We ran LDA on CoPtGe in F-43m, cubic (constrained to the RhPtGe lattice) (remark: doubtful) and found that its net moment is 0.00 μB per atom.

We ran PET-MAD-S 1.6 (machine-learned potential) on Zr2Al in I4/mcm, tetragonal and found that its lowest optical phonon at the zone centre (negative if imaginary) is 85.33 cm⁻¹.

We ran MACE-MPA-0+D3(BJ) (machine-learned potential) on CsLiZnS2 in I-4m2, tetragonal and found that its energy of formation is -1.25 eV per atom.

We ran r²SCAN on FeNi5 in Cmmm, orthorhombic (constrained to the PdNi5 lattice) and found that its mean distance to the nearest neighbour is 2.506 Å and its mean distance from the Fe site to its 12 nearest neighbours is 2.520 Å.